- gaseous MoF4: ωB97M-V//ωB97X-D3(BJ) ground-state multiplicity 3
- ZnInGaO4 (R3m, no. 160), W_{Ga}, with the pure elements as reservoirs: HSE06 (remark: a hybrid suits this metal reservoir poorly; not checked against measurements) ΔHf (EF = E_VBM + Eg/2) -0.49 eV, preferred defect charge q with the electron chemical potential at mid-gap 3 e, defect formation energy ΔHD,q (q = +3, EF = EV) -5.04 eV, defect formation energy ΔHD,q (q = +2, EF = EV) -2.96 eV, defect formation energy ΔHD,q (q = +1, EF = EV) -0.04 eV